Calculated properties

Within r2SCAN+rVV10//rev-vdW-DF2, the surface reaction CH3N(CH)CH2_ads → CH3N(CH)CH_ads + H_ads on RhAl(110), Al/Rh termination (remark: the same calculation in rev-vdW-DF2 missed its lab check) is found to have an activation barrier from the adsorbed reactant of 0.75 eV.

The reaction O-H* + RuCpEt(CO)2 → O-RuEt(CO)2* + CpH (RuCpEt(CO)2 = dicarbonyl(cyclopentadienyl)(ethyl)ruthenium) at a full inhibitor layer of (dimethylamino)trimethylsilane (bound by SiMe3(NMe2) + H* → SiC3H9* + C2H7N; 2.8 per nm²), less one molecule per cell, on a-SiO2 with a surface OH coverage of 4.1 per nm² (1.45 nm² cell, gas at 10 Pa) was studied in transition-state theory on r2SCAN+rVV10 (remark: not checked against measurements; one patch of a glass that a learned potential made; the slab has a lower form; with estimated vibrations), where its log10 of the rate constant of desorption of the gaseous product in s⁻¹ (250 °C) equals 7.9 and its log10 of the reaction probability per collision (250 °C) equals -16.3.

Within LAK on r2SCAN geometries, a Zn atom (bonded to 4 O; to 5 O without the defect; 2.69 Å from the defect) at interstitial H (charge -1; as a hydroxyl; nearest metals Zn at 2.3 Å, Ga at 2.4 Å, Zn at 2.7 Å, In at 2.8 Å and Ga at 2.8 Å) in amorphous In-Ga-Zn-O (In:Ga:Zn = 3:1:2) (remark: such values missed their lab check; a learned potential made the glass; it may ionize in a larger cell; metals trap two of the electrons, and in HSE06 such forms are almost never as stable as charge +1; includes a lasting rearrangement of the glass) is found to have a quadrupole coupling C_Q of ⁶⁷Zn of 20.1 MHz.

Within transition-state theory on r2SCAN+rVV10 (no better than guessing on published processes), the initial uptake of tricarbonyl(1,3-cyclohexadiene)ruthenium after the inhibitor bis(dimethylamino)dimethylsilane (100 Pa; a layer with a one-molecule gap in each cell wherever it stays, which leaves SiOCH with none) on uncovered Cu(111) compared with a SiOCH surrogate, methylated amorphous SiO2 carrying 2.8 Si-bound CH3 and 1.4 OH per nm² (precursor at 10 Pa) (remark: this method missed its lab check on sticking probabilities; first steps on ideal surfaces, not a film's selectivity; one patch of a glass that a learned potential made; the limits are for a further step that takes 1 s or no time; the slab may have a lower form; this approach missed its lab check on selectivity) is found to have a lower limit of log10 of the uptake rate on Cu(111) over that on SiOCH (150 °C) of 14.6, a lower limit of log10 of the uptake rate on Cu(111) over that on SiOCH (250 °C) of 12.8, a lower limit of log10 of the uptake rate on Cu(111) over that on SiOCH (350 °C) of 9.5, a upper limit of log10 of the uptake rate on Cu(111) over that on SiOCH (150 °C) of 15.6, a upper limit of log10 of the uptake rate on Cu(111) over that on SiOCH (250 °C) of 14.8 and a upper limit of log10 of the uptake rate on Cu(111) over that on SiOCH (350 °C) of 13.5.

a vacuum-separated Hf0.5Zr0.5O2 (001) slab containing 6 cation layers and constructed from the monoclinic structure (space group P21/c) (Hf and Zr in alternate planes, at +3% biaxial strain, bare) was studied in one-shot HSE06 on r2SCAN+rVV10 orbitals and geometries (remark: not checked against measurements; the k-mesh can miss a band edge), where its ionisation energy (mean of both faces) equals 7.88 eV, its electron affinity (mean of both faces) equals 2.58 eV and its calculated band gap (counting any surface states) equals 5.29 eV.

Within optB88-vdW//rev-vdW-DF2, dissociation of adsorbed CH into C* and H* on Mo(111) (remark: not checked against measurements) is found to have a reaction energy (each species adsorbed separately) of 0.02 eV.

the gas-phase reaction [SnBr2]2 → 2 SnBr2 was studied in r2SCAN-D4//PBE0-D3(BJ), where its dissociation enthalpy at 298 K equals 104.8 kJ/mol.

B_Ta in TaSi2(10-12) (Si-terminated, site depth 0.8 Å) (B relaxes off the site) was studied in BEEF-vdW on rescaled rev-vdW-DF2 geometries (remark: the same calculation in rev-vdW-DF2 missed its lab check on pure metals; a host atom moved far off its site; metastable, as the impurity lies lower away from the site; reference state: metastable, as the impurity lies lower away from the site), where its segregation energy (from the like site 4.2 Å deep, negative if this site is favored) equals -1.69 eV.

Rh(cyclo[C(CH2)CHCHCHCH])(chd)* → Rh(chd)* + cyclo[C(CH2)CHCHCHCH]* on Rh(111) (chd: 1,3-cyclohexadiene) was studied in RPBE//rev-vdW-DF2 (remark: this method puts whole depositions too far uphill), where its reaction energy (each species adsorbed separately) equals -0.85 eV.

Within ωB97M-V//r2SCAN+rVV10, the reaction Zr* + 4 F* + Hacac(g) → Zr vacancy + ZrF3(acac)(g) + HF(g) at a top Zr atom (originally bonded to 6 F) on glassy ZrF4 (1.39 nm² cell) (remark: r2SCAN+rVV10 missed its lab check on which materials etch; one site of one small amorphous model) is found to have an overall reaction energy per atom removed of 2.67 eV.

The perfect dislocation with an angle of 60° between Burgers vector and line direction in Ge in Fd-3m, No. 227 (Burgers vector 1/2⟨110⟩, line along ⟨110⟩, glide plane (111), core structure: glide set, with a 5/7 ring and its core atoms paired along the line, dipole array with cores 20 Å apart) was studied in r²SCAN (remark: the same calculation in HSE06 missed its lab check; the cell has little or no gap, so it may not be converged), where its highest filled level above the bulk valence band (with a bulk gap of 0.34 eV) equals 0.04 eV and its lowest empty level above the bulk valence band (with a bulk gap of 0.34 eV) equals 0.11 eV.

A C atom (bonded to 3 H and N; one of 8 alike) of intact adsorbed Ta(NMe2)5 on bare Ru(0001) (coverage 0.99 per nm²) was studied in r2SCAN ΔSCF on r2SCAN+rVV10 geometries (remark: not checked against measurements; at best metastable, as a reacted form is lower), where its core-level C 1s binding-energy shift (relative to C bonded to 3 H and N in gaseous Ta(NMe2)5, after adding the adsorbate-free surface's work function) equals -0.06 eV, its initial-state part of the C 1s shift (relative to C bonded to 3 H and N in gaseous Ta(NMe2)5, after adding the adsorbate-free surface's work function) equals 1.91 eV and its final-state (screening) part of the C 1s shift (relative to C bonded to 3 H and N in gaseous Ta(NMe2)5, after adding the adsorbate-free surface's work function) equals -1.97 eV.

the aqueous cleavage of the Si-O bond of Si(OSiH3)3-OH (a cluster model of SiO2) by HF (3 further explicit waters, etchant at 1 mol/L, associative path) was studied in LC-ωPBE-D3(BJ)/SMD//B3LYP-D4 (remark: this method missed its lab check), where its Gibbs energy of the product complex relative to the separated reactants (25 °C) equals 17.9 kJ/mol.

Within HSE06, cubic ReO3 (r2SCAN structure) is found to have a ballistic conductance per area (across the (001) plane) of 0.498 ×10¹⁵ S/m², a ballistic conductance per area (across the (110) plane) of 0.589 ×10¹⁵ S/m² and a ballistic conductance per area (across the (111) plane) of 0.615 ×10¹⁵ S/m².

Within r²SCAN, O interstitial in amorphous In-Ga-Zn-O (In:Ga:Zn = 5:1:6) (charge -1, with O bonded to Zn at 2.07 Å, In at 2.15 Å, In at 2.19 Å) (remark: a learned potential made the glass) is found to have a Bader charge of that O of -0.91 e.

alpha-TiBr3 was studied in r2SCAN+rVV10//rev-vdW-DF2 (remark: not checked against measurements; has imaginary modes; open d shells are described poorly without a U), where its harmonic free energy of formation at 200 °C (from solid Ti and Br2 gas at 1 bar) equals -1.379 eV/atom, its harmonic free energy of formation at 300 °C (from solid Ti and Br2 gas at 1 bar) equals -1.322 eV/atom and its harmonic free energy of formation at 400 °C (from solid Ti and Br2 gas at 1 bar) equals -1.266 eV/atom.

30° Shockley partials in indium phosphide (InP) in F-43m, No. 216 (Burgers vector 1/6⟨112⟩, line along ⟨110⟩, glide plane (111), core structure: glide set, unreconstructed, dipole array with cores 20 Å apart) was studied in dielectric-dependent r2SCAN hybrid on r2SCAN geometries (remark: the same calculation in r2SCAN missed its lab check; the cell has little or no gap, so it may not be converged; the structures' cores lie at unlike spacings), where its core energy above that of the lowest structure in r2SCAN (mean of the In and P cores) equals 0.075 eV/Å.

Within PBE0-D3(BJ)//ωB97X-D3(BJ), the process SiH2BrI(g) + e⁻ → SiHBrI(g) + H⁺(g) + 2e⁻ (remark: not checked against measurements) is found to have a thermochemical threshold energy at 0 K of 17.17 eV.

Ge in place of one Al atom 4.2 Å below the Al/Ru-terminated RuAl(110) surface was studied in BEEF-vdW on rescaled rev-vdW-DF2 geometries (remark: the same calculation in rev-vdW-DF2 missed its lab check on pure metals), where its substitution energy (Ge taken from solid Ge, Al returned to solid Al) equals 0.57 eV.

wz-Zn0.67Mg0.33O with Y and compensating vacancies on 8.33% and 4.17% of the cation lattice sites, respectively (stress-free, one quasi-random Zn26Mg16Y4O48 cell) was studied in r2SCAN+rVV10, where its density equals 4.659 g/cm³, its effective polar phonon frequency (perpendicular to c) equals 388 cm-1 and its effective polar phonon frequency (along c) equals 340 cm-1.

Within PBEsol on r2SCAN geometries, Au migration by the interstitial mechanism in Ta2N in P-31m (remark: not checked against measurements) is found to have a migration barrier (within the (001) plane) of 1.46 eV, a migration barrier (in all three dimensions) of 2.69 eV and a solution energy at the highest saddle (against bulk Au) of 8.73 eV.

the gas-phase reaction HF + Si(OCH3)(OSiH3)3 → Si(OH)(OSiH3)3 + CH3F (second reactant: a molecular model of a methoxy group; surface modeled: silica) was studied in transition-state theory with Eckart tunneling on PW6B95-D3(BJ)//ωB97X-D3(BJ) (remark: not checked against measurements), where its log10 of the rate constant in cm³ molecule⁻¹ s⁻¹ (100 °C, high-pressure limit) equals -49.3, its log10 of the rate constant in cm³ molecule⁻¹ s⁻¹ (200 °C, high-pressure limit) equals -41.8, its log10 of the rate constant in cm³ molecule⁻¹ s⁻¹ (300 °C, high-pressure limit) equals -36.8 and its log10 of the rate constant in cm³ molecule⁻¹ s⁻¹ (400 °C, high-pressure limit) equals -33.3.

(benzene)(1,3-cyclohexadiene)ruthenium adsorbed on TiN(111), with a full layer of O in the places of the next N, and H on one O in three (coverage 1.08 per nm², intact) was studied in r2SCAN+rVV10 (remark: an idealized termination), where its shortest nonbonded distance from adsorbate Ru to surface H equals 2.72 Å, its largest change in Ru-C bond length on adsorption equals 0.054 Å and its largest change in C-C bond length on adsorption equals -0.014 Å.

Within HSE06, two H sitting in one O vacancy of amorphous In-Ga oxide having In:Ga = 1:1 (mean over sites, Fermi level at the conduction band minimum, against ½O2 and ½H2) (remark: a learned potential made the glass; not checked against measurements) is found to have a formation energy (charge +2) of 3.05 eV and a formation energy (charge 0) of 3.99 eV.